| Crystal | Symmetry | Case | Method | Remark | Result |
|---|---|---|---|---|---|
| amorphous Ga-Zn oxide (Ga:Zn = 1:5) | - | Zn atom (bonded to 4 O; 3.54 Å from the defect) at interstitial H (charge -1; as a hydroxyl; nearest metals Zn at 2.4 Å, Zn at 2.6 Å, Zn at 2.7 Å, Zn at 2.7 Å and Zn at 2.7 Å) | HSE06 on r2SCAN geometries | such values missed their lab check; a learned potential made the glass; metals trap two of the electrons, and in HSE06 such forms are almost never as stable as charge +1; includes a lasting rearrangement of the glass | ⁶⁷Zn quadrupolar coupling constant C_Q 31.9 MHz |
| Dy2O3 | Ia-3 | Al on Dy's site, on the 8a site with 6 O neighbours at a mean 2.28 Å | DFT-r2SCAN | this charge state isn't settled | Q_Bader(Al), q = +3 2.56 e |